Computed values

Al₂Zn₃Mg₂, (010) film, slab thickness of about 10 Å, indexed in the ordered cell, Mg atoms nearest the surface replaced with Hg by PBEsol -> electronic density of states near the Fermi level (within about 0.2 eV) 0.389 states/eV per atom
CuPtBa₂ [R3m, #160] by PBEsol -> electronic density of states near the Fermi level (within about 0.2 eV) 0.909 states/eV per atom, G_VRH 7.42 GPa, VRH Young's modulus 19.79 GPa, stiffness matrix element C11 54.78 GPa, stiffness matrix element C12 25.67 GPa, stiffness matrix element C13 6.35 GPa
Pd₄As [P4̄2₁c, #114] by r2SCAN+SOC -> electronic density of states near the Fermi level (within about 0.2 eV) 0.544 states/eV per atom
In6Sn [R-3] by HSE06 -> electronic density of states near the Fermi level (within about 0.2 eV) 0.400 states/eV per atom
InAgAu₂Y₃Mg₂ (110) [Amm2, #38], 7.7 Å thick film by PBEsol -> electronic density of states near the Fermi level (within about 0.2 eV) 0.797 states/eV per atom
SnIrS₄ [P2/m, #10] by optB88-vdW -> electronic density of states near the Fermi level (within about 0.2 eV) 0.463 states/eV per atom
Ga₃RhSc₃Si₂ (101̄0) [P6̄2m, #189], 17.0 Å thick film by r2SCAN -> electronic density of states near the Fermi level (within about 0.2 eV) 0.326 states/eV per atom
AgAuMg₂ (110) [Fm3̄m, #225], 4.6 Å thick film by r2SCAN+SOC (remark: doubtful) -> electronic density of states near the Fermi level (within about 0.2 eV) 0.500 states/eV per atom
Au₆Pd₂Cr (010) [C2/m, #12], 6.0 Å thick film by HSE06 (remark: not the ground state) -> electronic density of states near the Fermi level (within about 0.2 eV) 0.253 states/eV per atom, largest local magnetic moment (spin contribution) 4.220 μB
InAg₃ [P6₃/mmc, #194] by PBEsol+D3(BJ) -> electronic density of states near the Fermi level (within about 0.2 eV) 0.308 states/eV per atom
TiCrSiN (112̄0) [R3m, #160], 7.2 Å thick film by PBEsol (remark: doubtful) -> electronic density of states near the Fermi level (within about 0.2 eV) 0.707 states/eV per atom, spin polarization near E_F -2.08 %, largest local magnetic moment (spin contribution) 0.886 μB
Co₂RhLa₆ (112̄0) [P3̄1m, #162], 7.0 Å thick film by HISS -> electronic density of states near the Fermi level (within about 0.2 eV) 0.931 states/eV per atom
InAuMg (110) [F4̄3m, #216], 4.5 Å thick film by PBEsol -> electronic density of states near the Fermi level (within about 0.2 eV) 0.661 states/eV per atom
In₂Zn₂Mg₂Sr (112̄0) [R3̄m, #166], 9.2 Å thick film by PBEsol -> electronic density of states near the Fermi level (within about 0.2 eV) 0.492 states/eV per atom
CuPtSrAs₂ (100) [P4/nmm, #129], 4.3 Å thick film by N12 (remark: doubtful) -> electronic density of states near the Fermi level (within about 0.2 eV) 0.386 states/eV per atom
Au₄Nb (101) [I4/mmm, #139], 5.7 Å thick film by PBEsol -> electronic density of states near the Fermi level (within about 0.2 eV) 0.502 states/eV per atom
Ta4Nb [I4/m] by LDA -> electronic density of states near the Fermi level (within about 0.2 eV) 1.402 states/eV per atom
Mo₅W₄Ta (101) [P4/mmm, #123], 12.4 Å thick film by PBEsol (remark: doubtful) -> electronic density of states near the Fermi level (within about 0.2 eV) 0.698 states/eV per atom
HfNb2Mo8 [C2/m], (001) surface, 20.6 Å film by OFR2 -> electronic density of states near the Fermi level (within about 0.2 eV) 0.722 states/eV per atom
Ca2Pd2Bi [C2/c], (010) surface, 5.6 Å film by HSE06 (remark: doubtful) -> electronic density of states near the Fermi level (within about 0.2 eV) 0.282 states/eV per atom
In₃AuCa₃Ge₂ (101̄0) [P6̄2m, #189], 6.3 Å thick film by vdW-DF2 -> electronic density of states near the Fermi level (within about 0.2 eV) 0.852 states/eV per atom
cobalt(II) selenide (CoSe) [R3̄m, #166], sheet, 4 ML by r2SCAN+rVV10 -> electronic density of states near the Fermi level (within about 0.2 eV) 0.879 states/eV per atom
BiSnAu₂In [C2/m, #12] by SOGGA -> electronic density of states near the Fermi level (within about 0.2 eV) 0.407 states/eV per atom
InAg₂Ca (101̄0) [P6₃/mmc, #194], 4.1 Å thick film by PBEsol (remark: doubtful) -> electronic density of states near the Fermi level (within about 0.2 eV) 0.483 states/eV per atom